DFT results

r2SCAN+rVV10 + harmonic transition-state theory on rescaled rev-vdW-DF2 geometries and vibrations run on boron diffusion from below toward the W(110) surface, 1.8 boron atoms per square nanometer, reaching the best surface site from the best buried site no deeper than 2.15 Å (remark: not checked against measurements; a lower route may have been missed) finished: log10 of the rate constant in s⁻¹ (200 °C) = -1.8, log10 of the rate constant in s⁻¹ (300 °C) = 0.9, log10 of the rate constant in s⁻¹ (400 °C) = 2.7
PBE0-D3(BJ) on r2SCAN+rVV10 geometries run on hydrogenated amorphous Si network (H₁₂Si₁₀₈) in which 10% of the atoms are H, reaction Si-Si + CH3OH → Si-OCH3 + H-Si of one molecule with one Si-Si bond, at a representative 2.29 Å bond whose attacked Si binds 2 H and 2 Si and whose leaving Si binds 4 Si at 101°, 103° and 132° to the bond (remark: barely checked against measurements; a learned potential made the glass; other bonds change too; some cells of the glass have a lower form; probably about 0.2 eV too low, to judge by coupled cluster on molecules; the highest of 2 saddles; the attacked bond doesn't fully break; a higher saddle may lie on the way) finished: transition-state energy (relative to the free gas and the empty glass) = 2.56 eV
RPBE//rev-vdW-DF2 run on the reaction N2O* → NO* + N* on Ru(0001) precovered with 4.9 C2H5 per nm², 1.02 nm² cell (remark: the layer has a lower arrangement that the search missed; the layer rearranges into a higher form than its reference, and a lower one may exist; the search may have missed a lower arrangement of the layer; the reactant is unbound in this method, so this means little) finished: activation barrier from the adsorbed reactant = 0.15 eV
r2SCAN+rVV10 run on unsupported w-ZnO(101̄0) film (P6_3mc, 6 cation layers), 2×1 supercell, non-passivated, 1 Ga_Zn and 1 N_O in each 34 Å² cell, dopants placed in the interior (middle) layers (remark: not checked against measurements) finished: solution energy (taking up β-Ga2O3 and NH3 and giving off wurtzite ZnO and H2O) = 1.561 eV per Ga, magnitude of the change on doping in the vacuum-level step = 0.44 eV
r2SCAN+rVV10 run on Fe_3/ML-MoSe₂ (ML = monolayer), lowest-energy isomer identified, without surface reaction (remark: this method missed its lab check; rests on an intact structure that is metastable against reacting with the surface) finished: binding energy per atom against isolated adatoms (positive if bound) = 0.55 eV, energy to detach one atom as an isolated adatom = 1.31 eV, energy per atom relative to the bulk metal = 2.67 eV, binding energy per atom against free atoms (positive if bound) = 2.21 eV
PBEsol on HSE06 geometries run on rutile GeO₂, Ru_Ge, charge 0, spin 1, about D2h symmetry, nucleus: O with 2 Ge at 1.88 Å and 1 Ru at 1.95 Å, 1.95 Å from the atom with the most spin, mean of 2 alike finished: isotropic ¹⁷O hyperfine coupling a = 1.16 MHz, axial ¹⁷O hyperfine coupling b (A∥ = a + 2b) = -5.52 MHz, quadrupole coupling eQVzz/h of ¹⁷O = 6.84 MHz, net spin on the atom (in its Voronoi cell) = 0.097 electrons
HISS run on baddeleyite (ZrO₂), Cᵢ, net spin moment: 0 μB for charge 0, 1 μB for charge -1, metastable defect configuration for charge 0 (remark: one charge is never the lowest (negative U); a lower electronic state was found; the host also self-traps holes; such barriers missed their lab check, and real ones can be far lower) finished: Marcus capture barrier (hole capture at charge -1) = 1.21 eV
r2SCAN+rVV10 run on otherwise clean Si(001)-2×1, reaction SiH2Cl* → SiH2* + Cl* (decomposition of an adsorbed fragment; the group's Cl moves to a surface Si atom that is three or more bonds from its site, and its Si atom bonds to a surface Si atom that is two bonds from its site) at the two atoms of one dimer (Si-SiH2Cl and Ge-Cl), 2.36 nm² cell (remark: not checked against measurements; a state with two lone dangling bonds may have a lower, spin-polarized form; the reference surface relaxed to a lower form) finished: reaction energy = -0.58 eV
transition-state theory on r2SCAN+rVV10 run on amorphous As₂Se₃ network, one CH4 molecule, at the bottleneck of one simulation cell, centered 1.76 Å from the nearest atom of the unperturbed glass, shortest guest–host contact H···As 2.49 Å (remark: not checked against measurements; a learned potential made the glass; one of the path's saddles is unconfirmed, so the barrier may be too low; a lower path may be missing; uncertain by an order of magnitude or more; a real film may be far more permeable) finished: log10 of the permeability in mol/(m s Pa) (that cell's, dilute gas, 25 °C) = -34.0, log10 of the permeability in mol/(m s Pa) (that cell's, dilute gas, 200 °C) = -26.8, log10 of the permeability in mol/(m s Pa) (that cell's, dilute gas, 400 °C) = -23.1
r2SCAN on HSE06 geometries run on Si, B_Si-Te_Si associate, charge 0, spin 1/2, about Cs symmetry, nucleus: Si with 3 Si at 2.34 Å and 1 Te at 2.64 Å, 4.21 Å from the atom with the most spin (remark: the cell is far too small for this state; sensitive to the k-mesh) finished: net spin on the atom (in its Voronoi cell) = 0.070 electrons
r2SCAN with HSE06 band edges run on zinc-blende ZnS (space group F4̄3m, no. 216), Taᵢ, under the most favourable growth conditions for the dopant, Δμ_Ta = -0.25 eV relative to the elemental phase (remark: a lower state may be missing; an unsure finite-size correction; not checked against measurements) finished: formation energy with Fermi level at valence band top (charge +5) = -0.02 eV, formation energy with Fermi level at valence band top (charge +4) = 0.13 eV, formation energy with Fermi level at valence band top (charge +3) = 0.33 eV
ωB97M-V/SMD//B3LYP-D4 run on the aqueous oxidation of the Ge-Si bond of Ge(SiH3)(OH)2-SiH3 (a cluster model of SiGe) by H2O2, no further explicit waters, etchant at 1 mol/L, multistep oxidation (remark: this method missed its lab check; ωB97M-V's barriers for Ge and SiGe are far above those from measured etch rates) finished: gas-phase electronic part of the Gibbs energy barrier at 25 °C = 52.2 kJ/mol, continuum solvation part of the Gibbs energy barrier at 25 °C = 9.8 kJ/mol, zero-point part of the Gibbs energy barrier at 25 °C = 4.5 kJ/mol, thermal enthalpy part of the Gibbs energy barrier at 25 °C = -2.1 kJ/mol, entropic (-TΔS) part of the Gibbs energy barrier at 25 °C = 45.8 kJ/mol
RPBE run on As dangling bond backed by two Ga and one As, near the Al₂O₃/As-terminated GaAs(001) interface, 1.2 Å into the GaAs from interface 1, the upper As-terminated (001) face of GaAs against Al2O3, total charge 0, reaction: As-H → bare As + H in a nearby bond (remark: one path at one site in one model; not checked against measurements) finished: forward barrier = 0.96 eV
r2SCAN ΔSCF on r2SCAN+rVV10 geometries run on fluorinated monoclinic HfO₂(001) surface with 7.6 bridging F atoms per nm², C atom (bonded to 2 O and C) of intact adsorbed acetic acid, adsorbate coverage of 0.95 per nm² (remark: its lab check passed, but had no case like this; one of several forms of this termination; the surface is metastable, as it has a lower form; less sure, as electrons probably drifted into a level that the hole pulls down) finished: core-level C 1s binding energy (from the vacuum level of the adsorbate-free surface, calibrated to one measured line) = 295.27 eV
LDA run on polar orthorhombic Hf₀.₅Zr₀.₅O₂ (space group Pca2_1) with 6.25% of the cations replaced by Al and 3.12% by W, no applied stress, Zr₁₅Hf₁₄Al₂WO₆₄ quasirandom supercell (one configuration), homogeneous reversal via polar-spacer layer interchange (remark: not checked against measurements; the band's highest image may be no saddle; another path to the same state is lower) finished: switching barrier = 98.3 meV per formula unit
r2SCAN+rVV10 run on a shorted capacitor of wurtzite Al0.67Sc0.33N (0001) between Pt(111) electrodes, 8 cation planes thick, ordered alloy with zigzag chains of the rarer cation, fcc Pt strained to fit the film, abrupt single-domain model, polarized from bottom to top, with one added N atom in the bottom electrode, one per 55 Å², neutral cell, planes counted from the interface that the polarization points away from (remark: not checked against measurements) finished: defect-induced band shift relative to the Fermi level in cation plane 1 = 0.05 eV, defect-induced band shift relative to the Fermi level in cation plane 2 = 0.14 eV, defect-induced band shift relative to the Fermi level in cation plane 3 = 0.14 eV, defect-induced band shift relative to the Fermi level in cation plane 4 = 0.10 eV, defect-induced band shift relative to the Fermi level in cation plane 5 = 0.07 eV, defect-induced band shift relative to the Fermi level in cation plane 6 = 0.04 eV
r2SCAN+rVV10 with HSE06 band edges run on 2H-MoTe₂, Br_Te, using elemental reference phases for the atomic chemical potentials (remark: not checked against measurements) finished: formation energy with Fermi level in mid gap = 0.26 eV, most stable charge with Fermi level in mid gap = 1 e
rev-vdW-DF2 run on adsorbed SiBrCl on the Mo–Si-terminated t-MoSi₂(110) surface (t = tetragonal) (remark: some starts fell apart, so it may be short-lived) finished: net Bader charge on the adsorbate = -0.52 e, work function change on adsorption (one adsorbate per 1.25 nm²) = 0.33 eV, highest harmonic wavenumber of the adsorbate = 522 cm-1
optB88-vdW on rev-vdW-DF2 geometries run on bare Al(111), ordered monolayer of the thiol C6HF5S (R-SH → RS* + ½ H2, R = pentafluorophenyl), 2.9 molecules per nm², 1 per cell (remark: not checked against measurements; a thicker slab binds a little more weakly) finished: reaction energy per molecule (from the uncoated surface and the gas, negative if favourable) = -1.71 eV
LAK on r2SCAN geometries run on amorphous In-Ga-O with In:Ga = 1:1, In atom (bonded to 5 O; 3.58 Å from the defect) at an O vacancy (charge 0; the missing O was bonded to 1 In and 2 Ga; nearest metals Ga at 1.5 Å, Ga at 1.7 Å, In at 2.3 Å, In at 3.5 Å and In at 3.6 Å) (remark: such values missed their lab check, which had only other elements; a learned potential made the glass) finished: quadrupole coupling C_Q of ¹¹⁵In = 391 MHz
HSE06//r2SCAN+rVV10 run on Ge(111) whose top Ge atoms each carry one Cl, after 0.8 O per nm² have adsorbed, removal of one surface atom as GeCl(g), in-plane supercell area: 1.25 nm2 (remark: not checked against measurements; a rebuilt layer, which a real surface needn't reach; an upper bound) finished: removal energy (at the easiest site found, with any ligands taken from the surface) = 3.28 eV
HSE06 run on Si vacancy near the pseudomorphic Si/Si₀.₇₅Ge₀.₂₅(001) interface, 7.4 Å into the Si from interface 1, Si coordination 4 (remark: one site in one model; this method missed its lab check; includes rebonding) finished: vertical level above valence band of Si0.75Ge0.25 (charge -1 to -2) = 1.04 eV, relaxation energy after the vertical transition (charge -1 to -2) = 0.27 eV, vertical level above valence band of Si0.75Ge0.25 (charge -2 to -1) = 0.50 eV, relaxation energy after the vertical transition (charge -2 to -1) = 0.27 eV, mass-weighted displacement ΔQ between the charge states (-1/-2) = 6.2 amu^½ Å
LAK on r2SCAN geometries run on amorphous InGaZnO_x (In/Ga/Zn molar ratio 2/3/1), Ga atom (bonded to 4 O; 3.73 Å from the defect) at an O vacancy holding one H (charge +1; as H on metal; the missing O was bonded to 1 In and 2 Ga; nearest metals Ga at 1.6 Å, In at 2.5 Å, Ga at 2.8 Å, Ga at 2.8 Å and In at 3.2 Å) (remark: such values missed their lab check; a learned potential made the glass; includes a lasting rearrangement of the glass) finished: quadrupole coupling C_Q of ⁷¹Ga = -7.7 MHz
HSE06 run on P on Si's site near the interface of HfO2 on Si(001), 0.4 Å into the Si from interface 1, the upper (001) face of Si against HfO2 (remark: one site in one model; includes a wider rearrangement of the stack; this method missed its lab check) finished: transition level above valence band of Si (+1/-1) = 1.01 eV